First-principles data

When the reaction O-SiMe2(NMe2)* + H2O → O-SiMe2(OH)* + HNMe2 (co-reactant's ligand exchange; following O-H* + SiMe2(NMe2)2 → O-SiMe2(NMe2)* + HNMe2; the grafted Si is bonded to one O of the surface) on hydroxylated α-cristobalite SiO2(101) with 4.9 single silanols per nm² (slab model with a 1.63 nm² lateral cell) is calculated with r2SCAN+rVV10, the zero-point vibrational energy (ZPVE) correction to the barrier height, measured from the adsorbed state is 0.01 eV, the zero-point vibrational energy (ZPVE) correction to the TS energy, relative to the separated reactants is 0.12 eV, the zero-point energy correction to the adsorption energy before reaction is 0.11 eV and the ZPE(separated products) − ZPE(separated reactants) is 0.17 eV.